First-principles data

Crystal, Case, Functional, Remark, "Lowest segregation energy, referenced to a substitutional site in bulk MoSi2 (negative values favour segregation) [eV]"
C11b MoSi2 with Ti substituted on Si sites at the (112)[1-10] symmetric tilt grain boundary, solute concentration at the boundary of 1 atom/0.82 nm², r2SCAN, not checked against measurements; the solute relaxes over 1 Å off that site, -1.28